Computed values

Crystal	Space group	System	Method	Remark	Result
Ti2NbAl5	Pmm2	-	HSE06	-	density of states within about 0.2 eV of the Fermi energy 0.303 states/eV per atom; G_Hill 88.45 GPa; Young's modulus (Voigt–Reuss–Hill average) 215.2 GPa; VRH Poisson's ratio 0.217; longitudinal wave velocity of the polycrystalline aggregate 7.606 km/s; polycrystalline transverse sound velocity 4.574 km/s
Sc2HfCu	P4/mmm	ε_[001] = -0.5%, uniaxial	r2SCAN	-	density of states within about 0.2 eV of the Fermi energy 1.025 states/eV per atom; mean carrier speed at the Fermi energy 2.766 10⁵ m/s; E(ε) − E(0) 0.170 meV/atom; stress along the uniaxial loading direction (positive for tension) -0.430 GPa
Y2O	P63mc	-	r2SCAN	-	density of states within about 0.2 eV of the Fermi energy 0.853 states/eV per atom
FeCuZn6	P4/mmm	-	r²SCAN+rVV10	not the ground state	density of states within about 0.2 eV of the Fermi energy 0.345 states/eV per atom; DOS spin polarization near E_F -38.95 %; maximum atom-resolved spin moment 2.513 μB
Sr2CaZn	P4mm	-	PBEsol	-	density of states within about 0.2 eV of the Fermi energy 0.890 states/eV per atom; mean carrier speed at the Fermi energy 3.338 10⁵ m/s; G_Hill 13.33 GPa; Young's modulus (Voigt–Reuss–Hill average) 32.67 GPa; stiffness matrix element C11 40.03 GPa; stiffness matrix element C12 6.97 GPa
BeAg2SnTe4	I-42m	-	TPSS	-	density of states within about 0.2 eV of the Fermi energy 0.149 states/eV per atom
Au5Se	P-62m	-	WC	-	density of states within about 0.2 eV of the Fermi energy 0.186 states/eV per atom
AlB3PAs3	Pm	-	PBEsol	-	density of states within about 0.2 eV of the Fermi energy 0.059 states/eV per atom; G_Hill 81.19 GPa; Young's modulus (Voigt–Reuss–Hill average) 197.7 GPa; VRH Poisson's ratio 0.217; theoretical Vickers hardness (H_v, empirical model) 12.26 GPa; longitudinal wave velocity of the polycrystalline aggregate 7.216 km/s
Rb2NbCl3F	Immm	-	SCAN+rVV10	-	density of states within about 0.2 eV of the Fermi energy 0.670 states/eV per atom
HfPt2Zn	P4/mmm	-	HSEsol+SOC	-	density of states within about 0.2 eV of the Fermi energy 0.293 states/eV per atom
CdLaZnIn2	I4mm	-	WC	-	density of states within about 0.2 eV of the Fermi energy 0.262 states/eV per atom
LuCu4In	F-43m	-	HSE06	-	density of states within about 0.2 eV of the Fermi energy 0.083 states/eV per atom
Y2CoRu3P4	C222	+2% equibiaxial strain in (001), other strain components zero	vdW-DF3-opt2	-	density of states within about 0.2 eV of the Fermi energy 0.580 states/eV per atom
Ga3AlAs2Bi2	Cmm2	-	r²SCAN+rVV10	-	density of states within about 0.2 eV of the Fermi energy 0.016 states/eV per atom
CoAl2	Cmcm	-	PBEsol	-	density of states within about 0.2 eV of the Fermi energy 0.457 states/eV per atom; G_Hill 65.48 GPa; Young's modulus (Voigt–Reuss–Hill average) 171.4 GPa; polarization-averaged intraband plasma energy 4.312 eV; ρ × λ (directional average) 13.06 10⁻¹⁶ Ω m²; VRH Poisson's ratio 0.309
Sn2TiSe4Te2	C2/m	-	HSE06+D3(BJ)	-	density of states within about 0.2 eV of the Fermi energy 0.248 states/eV per atom